Simulation summary

DD-RSH-CAM run on MgLu2SnO6 [#148], using the MgLa2SnO6 cell parameters finished: calculated Eg^dir = 6.538 eV
GW (G₀W₀@HSE06) run on Ga3BP4 [#115], under biaxial strain of +1.5% in the (001) plane finished: calculated Eg^dir = 1.669 eV